Simulation summary

DD-r2SCANH run on AgAuC4N4 [P2/c, monoclinic] finished: theoretical widest gap in the density of states around EF = 5.759 eV, theoretical gap between the highest occupied and lowest unoccupied levels = 5.759 eV
GGA-PBEsol run on zirconium gold arsenide (Zr4AuAs) [P4/mcc, tetragonal] finished: theoretical electronic band gap = 0.00 eV
BEEF-vdW run on Cd4MgS2Te3 (11-20) [R3m, rhombohedral], 4.4 Å film (remark: doubtful: it includes the strain energy of another functional's geometry) finished: surface energy σ = 0.23 J m⁻²
DFT-LDA run on intermetallic FePt2Ga (1 0 0) [I4/mmm, tetragonal], 7.8 Å film finished: total magnetic moment per atom = 0.81 μB per atom
r²SCAN run on Pd2OCl2 [I41/amd, tetragonal], N substituting for O, 12.5% N (remark: doubtful: the moment doesn't fit the electron count, so bands are partly filled on this k-mesh) finished: theoretical widest gap in the density of states around EF = 1.082 eV, theoretical gap between the highest occupied and lowest unoccupied levels = 0.000 eV
GGA-PBEsol run on MgLa2SiO6 [I4/m] finished: heat of formation = -3.31 eV per atom
GGA-PBEsol run on CaMg4Sn3 [P4/mmm], neutral Ca-on-Sn antisite (8-fold site), 32-atom cell finished: average DOS within approximately ±0.4 eV of the Fermi level = 0.386 states/eV per atom
GGA-PBEsol run on intermetallic Mg2LaZn4 [I4/mmm, tetragonal], neutral La vacancy, 28-atom cell finished: average DOS within approximately ±0.4 eV of the Fermi level = 0.349 states/eV per atom